Calculated properties

ordered Hf$_{0.75}$Ti$_{0.25}$O$_2$ (space group I-42m)
functional: PBE+U
remark: doubtful: it includes the strain energy of another functional's geometry
formation energy referenced to the P42/nmc phases of HfO$_2$ and TiO$_2$: -29.78 meV atom⁻¹